{"compound": "TaIr5", "space_group": "C2/m", "method": "LAK", "D(E) averaged from about 0.4 eV below to about 0.4 eV above E_F [states/eV per atom]": 0.763}
{"compound": "Ba2Ca2Mg3Cd", "space_group": "Fmmm", "system": "1 + 1 superlattice", "method": "HSE06 hybrid DFT", "D(E) averaged from about 0.4 eV below to about 0.4 eV above E_F [states/eV per atom]": 0.744}
{"compound": "LaAg2AlPb", "space_group": "P4/mmm", "system": "2/2 SL", "method": "DFT (PBEsol)", "D(E) averaged from about 0.4 eV below to about 0.4 eV above E_F [states/eV per atom]": 0.466}
{"compound": "TaWCo8Cu2", "space_group": "P-4m2", "system": "2/2 SL", "method": "r2SCAN meta-GGA", "D(E) averaged from about 0.4 eV below to about 0.4 eV above E_F [states/eV per atom]": 0.990, "spin polarisation near the Fermi level [%]": -44.80, "largest atomic spin magnetic moment [μ_B]": 1.604}
{"compound": "RhAl2Cu2", "space_group": "P4/n", "system": "2/2 SL", "method": "r2SCAN meta-GGA", "D(E) averaged from about 0.4 eV below to about 0.4 eV above E_F [states/eV per atom]": 0.358}
{"compound": "MoWPt4Pd4", "space_group": "P21/m", "system": "2/2 SL", "method": "r2SCAN meta-GGA", "D(E) averaged from about 0.4 eV below to about 0.4 eV above E_F [states/eV per atom]": 0.735}
{"compound": "CoN", "space_group": "F-43m", "method": "DFT-LDA", "D(E) averaged from about 0.4 eV below to about 0.4 eV above E_F [states/eV per atom]": 0.711}
{"compound": "LiIr2Si", "space_group": "Fm-3m", "method": "DFT-LDA", "D(E) averaged from about 0.4 eV below to about 0.4 eV above E_F [states/eV per atom]": 0.310, "Voigt–Reuss–Hill shear modulus [GPa]": 142.1, "Hill-averaged Young's modulus [GPa]": 361.5, "elastic stiffness constant C11 [GPa]": 484.0, "elastic stiffness constant C12 [GPa]": 155.1, "elastic stiffness constant C44 [GPa]": 128.8}
{"compound": "Co4PtNi", "space_group": "P6/mmm", "method": "r2SCAN-L", "D(E) averaged from about 0.4 eV below to about 0.4 eV above E_F [states/eV per atom]": 0.977, "spin polarisation near the Fermi level [%]": -73.01, "largest atomic spin magnetic moment [μ_B]": 1.817}
{"compound": "MnSeS", "space_group": "P3m1", "system": "1/1 SL", "method": "rev-vdW-DF2", "D(E) averaged from about 0.4 eV below to about 0.4 eV above E_F [states/eV per atom]": 0.553, "spin polarisation near the Fermi level [%]": -25.36, "largest atomic spin magnetic moment [μ_B]": 2.704}
{"compound": "V10PtRh", "space_group": "Pmma", "system": "2/2 SL", "method": "r2SCAN meta-GGA", "D(E) averaged from about 0.4 eV below to about 0.4 eV above E_F [states/eV per atom]": 0.809}
{"compound": "Ta4V2FeRu", "space_group": "P4/mmm", "system": "1/1 SL", "method": "WC", "D(E) averaged from about 0.4 eV below to about 0.4 eV above E_F [states/eV per atom]": 0.715, "spin polarisation near the Fermi level [%]": 5.18, "largest atomic spin magnetic moment [μ_B]": 0.614, "uniaxial magnetocrystalline anisotropy constant K_u (positive for easy axis) [MJ/m³]": -0.604, "orbital contribution to the magnetic moment of the most magnetic element [μ_B]": 0.032}
{"compound": "Li4CaPbP2H2", "space_group": "C2/m", "system": "2/2 SL", "method": "HSE06 hybrid DFT", "D(E) averaged from about 0.4 eV below to about 0.4 eV above E_F [states/eV per atom]": 0.060}
{"compound": "LuNi2Sb", "space_group": "P63/mmc", "method": "AM05", "D(E) averaged from about 0.4 eV below to about 0.4 eV above E_F [states/eV per atom]": 0.598}
{"compound": "Co10CuPd", "space_group": "P-6m2", "system": "2/2 SL", "method": "DFT (PBEsol)", "D(E) averaged from about 0.4 eV below to about 0.4 eV above E_F [states/eV per atom]": 0.975, "spin polarisation near the Fermi level [%]": -48.23, "largest atomic spin magnetic moment [μ_B]": 1.680}
{"compound": "TaNbS4", "space_group": "P-6m2", "system": "1 + 1 superlattice", "method": "rVV10", "D(E) averaged from about 0.4 eV below to about 0.4 eV above E_F [states/eV per atom]": 0.692, "Voigt–Reuss–Hill shear modulus [GPa]": 30.71, "Hill-averaged Young's modulus [GPa]": 77.15, "highest Gamma-point phonon wavenumber of the calculated cell [1/cm]": 379.7, "Poisson's ratio (Voigt–Reuss–Hill average)": 0.256}